Q: What does HSE06 on r²SCAN geometries give for an O atom (bonded to 2 Ga and 2 Zn at 1.90 to 2.14 Å) in amorphous InGaZnO_x (In/Ga/Zn molar ratio 1/3/2) (pristine structure from quench run 1) (remark: such values missed their lab check; a learned potential made the glass)?
A: The quadrupole coupling C_Q of ¹⁷O is -3.20 MHz.

Q: What does HSE06 on r²SCAN geometries give for an O atom (bonded to 1 In, 2 Ga and 1 Zn; 2.83 Å from the defect) at interstitial H (charge -1; as H on metal; nearest metals Ga at 1.6 Å, Zn at 2.0 Å, Zn at 2.1 Å, Zn at 3.2 Å and Zn at 3.3 Å) in amorphous InGaZnO_x (In/Ga/Zn molar ratio 1/3/6) (remark: such values missed their lab check; a learned potential made the glass; usually not the lowest form at this charge)?
A: The quadrupole coupling C_Q of ¹⁷O is 3.26 MHz.

Q: What does HSE06 on r²SCAN geometries give for an O atom (bonded to 3 In and 1 Ga; 2.72 Å from the defect) at interstitial H (charge -1; as a hydroxyl; nearest metals Zn at 2.3 Å, Zn at 2.4 Å, Ga at 2.5 Å, Ga at 2.6 Å and In at 2.6 Å) in amorphous InGaZnO_x (In/Ga/Zn molar ratio 3/1/1) (remark: such values missed their lab check; a learned potential made the glass; it may ionize in a larger cell; metals trap two of the electrons, and in HSE06 such forms are almost never as stable as charge +1; the sign means little, as η is near 1)?
A: The quadrupole coupling C_Q of ¹⁷O is -2.42 MHz.

Task: estimate the LAK on r²SCAN geometries result for an O atom (bonded to 2 In, 1 Ga and 1 Zn at 1.88 to 2.31 Å) in amorphous InGaZnO_x (In/Ga/Zn molar ratio 3/1/2) (pristine structure from quench run 3) (remark: such values missed their lab check; a learned potential made the glass).
Answer: quadrupole coupling C_Q of ¹⁷O 2.87 MHz

Task: estimate the r2SCAN result for an O atom (bonded to 1 In and 3 Zn; 3.54 Å from the defect) at an O vacancy (charge +2; the missing O was bonded to 1 Ga and 2 Zn; nearest metals Zn at 2.2 Å, Ga at 2.3 Å, Zn at 2.5 Å, Zn at 3.1 Å and Ga at 3.7 Å) in underdense amorphous InGaZnO4 of density 5.53 g/cm³ (remark: such values missed their lab check; a learned potential made the glass).
Answer: quadrupole coupling C_Q of ¹⁷O 2.74 MHz and field-gradient asymmetry η 0.48

Task: estimate the LAK on r²SCAN geometries result for an O atom (neighbours In at 2.04 Å (which has 5 O), In at 2.09 Å (6 O), In at 2.20 Å (6 O); 2.33 Å from the defect) at interstitial H (charge -1; as H on metal; nearest metals In at 1.8 Å, In at 2.3 Å, In at 2.5 Å, In at 2.5 Å and In at 3.2 Å) in a-In2O3 (remark: such values missed their lab check; a learned potential made the glass; usually not the lowest form at this charge).
Answer: quadrupole coupling C_Q of ¹⁷O 4.14 MHz and field-gradient asymmetry η 0.28

Q: What does HSE06 on r²SCAN geometries give for an O atom (bonded to 2 In and 1 Ga at 1.87 to 2.21 Å) in amorphous In-Ga-Zn oxide (In:Ga:Zn = 10:1:1) (defect-free, quenched sample 4) (remark: such values missed their lab check; a learned potential made the glass)?
A: The quadrupole coupling C_Q of ¹⁷O is 6.22 MHz.

Task: estimate the LAK on r²SCAN geometries result for an O atom (bonded to 2 In and 1 Ga at 1.83 to 2.30 Å) in amorphous oxide of In and Ga in the atomic ratio 2:1 (pristine structure from quench run 1) (remark: such values missed their lab check; a learned potential made the glass).
Answer: quadrupole coupling C_Q of ¹⁷O 4.89 MHz

Task: estimate the LAK on r²SCAN geometries result for an O atom (bonded to 2 In and 2 Ga; 3.58 Å from the defect) at an O vacancy (charge 0; the missing O was bonded to 3 In and 1 Ga; nearest metals Ga at 1.7 Å, In at 2.0 Å, In at 2.5 Å, In at 2.7 Å and In at 3.2 Å) in amorphous oxide of In and Ga in the atomic ratio 1:1 (remark: such values missed their lab check; a learned potential made the glass; it may ionize in a larger cell).
Answer: quadrupole coupling C_Q of ¹⁷O 1.87 MHz

Q: What does LAK on r²SCAN geometries give for an O atom (bonded to 2 In and 2 Zn at 1.95 to 2.27 Å) in amorphous InGaZnO_x (In/Ga/Zn molar ratio 5/1/6) (pristine structure from quench run 1) (remark: such values missed their lab check; a learned potential made the glass)?
A: The quadrupole coupling C_Q of ¹⁷O is 1.20 MHz.

Task: estimate the HSE06 on r²SCAN geometries result for an O atom (bonded to 4 Zn at 1.94 to 2.03 Å) in amorphous oxide of Ga and Zn in the atomic ratio 1:2 (pristine structure from quench run 2) (remark: such values missed their lab check; a learned potential made the glass).
Answer: quadrupole coupling C_Q of ¹⁷O -1.96 MHz

Q: What does HSE06 on r²SCAN geometries give for an O atom (bonded to 2 In and 2 Zn; 2.86 Å from the defect) at an O vacancy holding one H (charge +1; as H on metal; the missing O was bonded to 3 In and 1 Ga; nearest metals Ga at 1.9 Å, In at 2.2 Å, In at 2.4 Å, In at 2.5 Å and Ga at 3.4 Å) in amorphous InGaZnO_x (In/Ga/Zn molar ratio 2/1/2) (remark: such values missed their lab check; a learned potential made the glass)?
A: The quadrupole coupling C_Q of ¹⁷O is 2.80 MHz.

Task: estimate the LAK on r²SCAN geometries result for an O atom (bonded to 3 In and 1 Zn; 2.67 Å from the defect) at an O vacancy holding two H (charge +2; as one H on metal and a hydroxyl; the missing O was bonded to 3 In and 1 Zn; nearest metals Zn at 1.9 Å, In at 2.2 Å, In at 2.2 Å, In at 2.7 Å and Zn at 3.3 Å) in amorphous oxide of In and Zn in the atomic ratio 1:1 (remark: such values missed their lab check; a learned potential made the glass; the structure isn't a minimum in HSE06; the sign means little, as η is near 1).
Answer: quadrupole coupling C_Q of ¹⁷O 2.49 MHz

Q: What does LAK on r²SCAN geometries give for an O atom (bonded to 4 In; 2.58 Å from the defect) at interstitial H (charge -1; as H on metal; nearest metals In at 1.8 Å, In at 2.2 Å, In at 2.5 Å, In at 3.0 Å and In at 3.1 Å) in amorphous In-Ga oxide (In:Ga = 3:1) (remark: such values missed their lab check; a learned potential made the glass; usually not the lowest form at this charge)?
A: The quadrupole coupling C_Q of ¹⁷O is 2.95 MHz.

Task: estimate the r2SCAN result for an O atom (bonded to 3 In and 1 Ga; 3.81 Å from the defect) at interstitial H (charge -1; as H on metal; nearest metals Zn at 1.7 Å, In at 1.9 Å, Zn at 2.7 Å, Ga at 2.9 Å and Zn at 3.4 Å) in amorphous InGaZnO_x (In/Ga/Zn molar ratio 1/1/2) (remark: such values missed their lab check; a learned potential made the glass; usually not the lowest form at this charge; includes a lasting rearrangement of the glass; the sign means little, as η is near 1).
Answer: quadrupole coupling C_Q of ¹⁷O 1.57 MHz and field-gradient asymmetry η 0.98

Q: What does LAK on r²SCAN geometries give for an O atom (bonded to 3 Ga; 2.62 Å from the defect) at an O vacancy holding one H (charge +1; as H on metal; the missing O was bonded to 1 In, 2 Ga and 1 Zn; nearest metals Ga at 2.0 Å, Ga at 2.2 Å, Zn at 2.2 Å, In at 2.6 Å and Ga at 2.9 Å) in amorphous InGaZnO_x (In/Ga/Zn molar ratio 2/3/1) (remark: such values missed their lab check; a learned potential made the glass; includes a lasting rearrangement of the glass)?
A: The quadrupole coupling C_Q of ¹⁷O is 5.64 MHz.

Q: What does r2SCAN give for an O atom (bonded to 1 In and 2 Ga; 3.39 Å from the defect) at an O vacancy (charge 0; the missing O was bonded to 3 In and 1 Zn; nearest metals In at 1.9 Å, In at 2.0 Å, In at 2.4 Å, Zn at 2.7 Å and Ga at 3.6 Å) in amorphous InGaZnO_x (In/Ga/Zn molar ratio 4/1/1) (remark: such values missed their lab check; a learned potential made the glass; it may ionize in a larger cell)?
A: The quadrupole coupling C_Q of ¹⁷O is 4.53 MHz and the field-gradient asymmetry η is 0.64.

Q: What does r2SCAN give for an O atom (bonded to 1 In and 2 Ga; to 2 In and 2 Ga without the defect; 1.96 Å from the defect) at interstitial H (charge -1; as a hydroxyl; nearest metals Zn at 2.5 Å, Ga at 2.5 Å, In at 2.7 Å, In at 2.8 Å and Ga at 3.0 Å) in amorphous InGaZnO_x (In/Ga/Zn molar ratio 3/2/1) (remark: such values missed their lab check; a learned potential made the glass; metals trap two of the electrons, and in HSE06 such forms are almost never as stable as charge +1; the sign means little, as η is near 1)?
A: The quadrupole coupling C_Q of ¹⁷O is -2.72 MHz and the field-gradient asymmetry η is 0.99.

Q: What does HSE06 on r²SCAN geometries give for an O atom (bonded to 1 In and 2 Ga; to 2 In and 2 Ga without the defect; 3.88 Å from the defect) at interstitial H (charge +1; as a hydroxyl; nearest metals Ga at 2.5 Å, In at 2.6 Å, In at 2.6 Å, In at 2.9 Å and In at 2.9 Å) in amorphous In-Ga oxide (In:Ga = 1:2) (remark: such values missed their lab check; a learned potential made the glass; includes a lasting rearrangement of the glass)?
A: The quadrupole coupling C_Q of ¹⁷O is 3.30 MHz.

Task: estimate the HSE06 on r²SCAN geometries result for an O atom (neighbours In at 2.08 Å (which has 6 O), In at 2.15 Å (4 O), In at 2.15 Å (5 O), In at 2.57 Å (5 O); 3.49 Å from the defect) at an O vacancy (charge 0; the missing O was bonded to 4 In; nearest metals In at 1.9 Å, In at 2.2 Å, In at 2.6 Å, In at 2.7 Å and Zn at 3.2 Å) in amorphous In-Ga-Zn oxide (In:Ga:Zn = 2:1:1) (remark: such values missed their lab check; a learned potential made the glass).
Answer: quadrupole coupling C_Q of ¹⁷O -2.67 MHz and field-gradient asymmetry η 0.41

Q: What does LAK on r²SCAN geometries give for an O atom (bonded to 3 Ga; 2.44 Å from the defect) at an O vacancy holding two H (charge +2; as one H on metal and a hydroxyl; the missing O was bonded to 3 Ga; nearest metals Ga at 2.0 Å, Ga at 2.2 Å, Ga at 2.6 Å, Ga at 3.2 Å and Ga at 3.4 Å) in amorphous oxide of In and Ga in the atomic ratio 1:5 (remark: such values missed their lab check; a learned potential made the glass)?
A: The quadrupole coupling C_Q of ¹⁷O is 6.58 MHz.

Task: estimate the LAK on r²SCAN geometries result for an O atom (bonded to 3 Ga; 2.61 Å from the defect) at an O vacancy holding one H (charge -1; as H on metal; the missing O was bonded to 3 Ga; nearest metals Ga at 1.5 Å, Ga at 1.7 Å, Ga at 2.2 Å, Ga at 2.9 Å and Ga at 3.4 Å) in a-Ga2O3 (remark: such values missed their lab check; a learned potential made the glass; metals trap two of the electrons, and in HSE06 such forms are almost never as stable as charge +1; includes a lasting rearrangement of the glass).
Answer: quadrupole coupling C_Q of ¹⁷O 5.07 MHz

Task: estimate the r2SCAN result for an O atom (bonded to 2 In and 2 Zn at 1.98 to 2.13 Å) in amorphous InGaZnO_x (In/Ga/Zn molar ratio 4/2/3) (pristine structure from quench run 4) (remark: such values missed their lab check; a learned potential made the glass).
Answer: quadrupole coupling C_Q of ¹⁷O 3.12 MHz and field-gradient asymmetry η 0.73

Q: What does LAK on r²SCAN geometries give for an O atom (bonded to 4 In; 3.94 Å from the defect) at an O vacancy (charge 0; the missing O was bonded to 1 In and 2 Zn; nearest metals In at 1.7 Å, Zn at 1.7 Å, Zn at 2.6 Å, In at 3.5 Å and In at 3.6 Å) in amorphous oxide of In and Zn in the atomic ratio 5:1 (remark: such values missed their lab check; a learned potential made the glass; the sign means little, as η is near 1)?
A: The quadrupole coupling C_Q of ¹⁷O is -1.93 MHz.

Q: What does LAK on r²SCAN geometries give for an O atom (bonded to 2 In and 1 Zn; 2.86 Å from the defect) at an O vacancy holding one H (charge +1; as H on metal; the missing O was bonded to 3 In and 1 Zn; nearest metals Zn at 1.8 Å, In at 2.1 Å, In at 2.3 Å, In at 2.6 Å and In at 3.4 Å) in amorphous oxide of In and Zn in the atomic ratio 2:1 (remark: such values missed their lab check; a learned potential made the glass)?
A: The quadrupole coupling C_Q of ¹⁷O is 4.92 MHz.

Task: estimate the HSE06 on r²SCAN geometries result for an O atom (bonded to 2 Ga and 1 Zn; 2.75 Å from the defect) at an O vacancy holding two H (charge 0; as two H on metals; the missing O was bonded to 2 Ga and 2 Zn; nearest metals Zn at 1.8 Å, Ga at 2.0 Å, Ga at 2.1 Å, Zn at 2.3 Å and Ga at 3.3 Å) in amorphous oxide of Ga and Zn in the atomic ratio 5:1 (remark: such values missed their lab check; a learned potential made the glass).
Answer: quadrupole coupling C_Q of ¹⁷O 6.07 MHz